gaseous SiF3(O2CH), name: trifluoro(formato)silane; ωB97M-V//ωB97X-D3(BJ); carbon 2p content of the orbital containing the added electron in the relaxed negative ion: 53 %; oxygen 2p content of the orbital containing the added electron in the relaxed negative ion: 29 %; carbon 2s content of the orbital containing the added electron in the relaxed negative ion: 6 %; r_rms (added-electron orbital, anion at its optimized geometry): 1.4 Å
gaseous IrBr(CO)3, name: bromotricarbonyliridium; ωB97M-V//ωB97X-D3(BJ); carbon 2p content of the orbital containing the added electron in the relaxed negative ion: 47 %; oxygen 2p content of the orbital containing the added electron in the relaxed negative ion: 19 %; iridium 5d content of the orbital containing the added electron in the relaxed negative ion: 13 %; bromine 4p content of the orbital containing the added electron in the relaxed negative ion: 6 %; carbon 2s content of the orbital containing the added electron in the relaxed negative ion: 5 %; portion of the geometry-optimised anion's extra-electron orbital falling outside the shells occupied in the free atoms: 10 %
gaseous CF3CHF, name: 1,2,2,2-tetrafluoroethyl radical; ωB97M-V//ωB97X-D3(BJ); carbon 2p content of the orbital containing the added electron in the relaxed negative ion: 69 %; fluorine 2p content of the orbital containing the added electron in the relaxed negative ion: 15 %; carbon 2s content of the orbital containing the added electron in the relaxed negative ion: 12 %; r_rms (added-electron orbital, anion at its optimized geometry): 1.4 Å
gaseous C2F2, name: difluoroacetylene; ωB97M-V//ωB97X-D3(BJ); carbon 2p content of the orbital containing the added electron in the relaxed negative ion: 56 %; carbon 2s content of the orbital containing the added electron in the relaxed negative ion: 21 %; fluorine 2p content of the orbital containing the added electron in the relaxed negative ion: 11 %; portion of the geometry-optimised anion's extra-electron orbital falling outside the shells occupied in the free atoms: 12 %; r_rms (added-electron orbital, anion at its optimized geometry): 1.6 Å
gaseous Mo(CO)4(PF3), name: tetracarbonyl(trifluorophosphine)molybdenum; ωB97M-V//ωB97X-D3(BJ); carbon 2p content of the orbital containing the added electron in the relaxed negative ion: 41 %; molybdenum 4d content of the orbital containing the added electron in the relaxed negative ion: 25 %; oxygen 2p content of the orbital containing the added electron in the relaxed negative ion: 17 %; molybdenum 5s content of the orbital containing the added electron in the relaxed negative ion: 6 %; portion of the geometry-optimised anion's extra-electron orbital falling outside the shells occupied in the free atoms: 6 %; r_rms (added-electron orbital, anion at its optimized geometry): 2.2 Å
gaseous Hacnac, name: 4-methylamino-3-penten-2-one; ωB97M-V//ωB97X-D3(BJ) (remark: more diffuse functions might bind the anion more; the ion is at best metastable); carbon 2p content of the orbital containing the added electron in the relaxed negative ion: 60 %; oxygen 2p content of the orbital containing the added electron in the relaxed negative ion: 14 %; hydrogen 1s content of the orbital containing the added electron in the relaxed negative ion: 10 %; nitrogen 2p content of the orbital containing the added electron in the relaxed negative ion: 6 %; portion of the geometry-optimised anion's extra-electron orbital falling outside the shells occupied in the free atoms: 9 %; r_rms (added-electron orbital, anion at its optimized geometry): 2.3 Å
gaseous In(acac)3, name: tris(acetylacetonato)indium; ωB97M-V//ωB97X-D3(BJ); carbon 2p content of the orbital containing the added electron in the relaxed negative ion: 63 %; oxygen 2p content of the orbital containing the added electron in the relaxed negative ion: 22 %; hydrogen 1s content of the orbital containing the added electron in the relaxed negative ion: 9 %; portion of the geometry-optimised anion's extra-electron orbital falling outside the shells occupied in the free atoms: 5 %; r_rms (added-electron orbital, anion at its optimized geometry): 2.1 Å
gaseous C6F6, name: hexafluorobenzene; ωB97M-V//ωB97X-D3(BJ); carbon 2p content of the orbital containing the added electron in the relaxed negative ion: 56 %; fluorine 2p content of the orbital containing the added electron in the relaxed negative ion: 15 %; carbon 2s content of the orbital containing the added electron in the relaxed negative ion: 14 %; portion of the geometry-optimised anion's extra-electron orbital falling outside the shells occupied in the free atoms: 14 %; r_rms (added-electron orbital, anion at its optimized geometry): 2.3 Å
gaseous Si(OMe)3(OAc), name: (acetato)trimethoxysilane; ωB97M-V//ωB97X-D3(BJ) (remark: the ion is at best metastable); carbon 2p content of the orbital containing the added electron in the relaxed negative ion: 48 %; oxygen 2p content of the orbital containing the added electron in the relaxed negative ion: 28 %; carbon 2s content of the orbital containing the added electron in the relaxed negative ion: 7 %; hydrogen 1s content of the orbital containing the added electron in the relaxed negative ion: 7 %; silicon 3p content of the orbital containing the added electron in the relaxed negative ion: 4 %; portion of the geometry-optimised anion's extra-electron orbital falling outside the shells occupied in the free atoms: 5 %
gaseous CF3CF=CH2, name: 2,3,3,3-tetrafluoropropene; ωB97M-V//ωB97X-D3(BJ) (remark: the ion is at best metastable); carbon 2p content of the orbital containing the added electron in the relaxed negative ion: 79 %; fluorine 2p content of the orbital containing the added electron in the relaxed negative ion: 7 %; carbon 2s content of the orbital containing the added electron in the relaxed negative ion: 5 %; portion of the geometry-optimised anion's extra-electron orbital falling outside the shells occupied in the free atoms: 8 %; r_rms (added-electron orbital, anion at its optimized geometry): 1.9 Å
gaseous CuCl(CNMe), name: chloro(methyl isocyanide)copper; ωB97M-V//ωB97X-D3(BJ); carbon 2p content of the orbital containing the added electron in the relaxed negative ion: 66 %; nitrogen 2p content of the orbital containing the added electron in the relaxed negative ion: 11 %; copper 3d content of the orbital containing the added electron in the relaxed negative ion: 5 %; portion of the geometry-optimised anion's extra-electron orbital falling outside the shells occupied in the free atoms: 7 %; r_rms (added-electron orbital, anion at its optimized geometry): 2.0 Å
gaseous Si(NCO)4, name: tetrakis(isocyanato)silane; ωB97M-V//ωB97X-D3(BJ); carbon 2p content of the orbital containing the added electron in the relaxed negative ion: 29 %; oxygen 2p content of the orbital containing the added electron in the relaxed negative ion: 23 %; nitrogen 2p content of the orbital containing the added electron in the relaxed negative ion: 19 %; carbon 2s content of the orbital containing the added electron in the relaxed negative ion: 16 %; portion of the geometry-optimised anion's extra-electron orbital falling outside the shells occupied in the free atoms: 11 %; r_rms (added-electron orbital, anion at its optimized geometry): 1.6 Å
gaseous GaF3(py), name: trifluoro(pyridine)gallium; ωB97M-V//ωB97X-D3(BJ); carbon 2p content of the orbital containing the added electron in the relaxed negative ion: 74 %; nitrogen 2p content of the orbital containing the added electron in the relaxed negative ion: 23 %; r_rms (added-electron orbital, anion at its optimized geometry): 2.0 Å
gaseous IrCp(CO)(CNMe), name: carbonyl(cyclopentadienyl)(methyl isocyanide)iridium; ωB97M-V//ωB97X-D3(BJ) (remark: the ion is at best metastable); carbon 2p content of the orbital containing the added electron in the relaxed negative ion: 58 %; iridium 5d content of the orbital containing the added electron in the relaxed negative ion: 18 %; nitrogen 2p content of the orbital containing the added electron in the relaxed negative ion: 9 %; carbon 2s content of the orbital containing the added electron in the relaxed negative ion: 7 %; r_rms (added-electron orbital, anion at its optimized geometry): 2.2 Å